DFT results

compound; system; functional; remark; result
oxygen interstitial (O_i) in amorphous InGaZnO4; at a site where it rests at charge 0 as a peroxide ion, with O bonded to Ga at 1.86 Å, and O bonded to Zn at 2.01 Å, In at 2.15 Å; DD-PBE0; "a learned potential made the glass; not checked against measurements, and a related check on crystals missed; a single hole may be bound too weakly; one site in one model; includes a lasting rearrangement of the glass; a lower form of another sort isn't counted"; "(−/2−) CTL below the CBM 2.14 eV; (−/2−) CTL above the VBM 1.37 eV"
PH3 on the bare niobium (110) surface; undissociated, 0.81 molecules/nm²; r2SCAN+rVV10; "partly dissociated, with a bond stretched by over 18%; at best metastable, as a reacted form is lower in r2SCAN+rVV10"; "q_ads (Bader, net) -0.94 e; work function change upon adsorption -0.22 eV"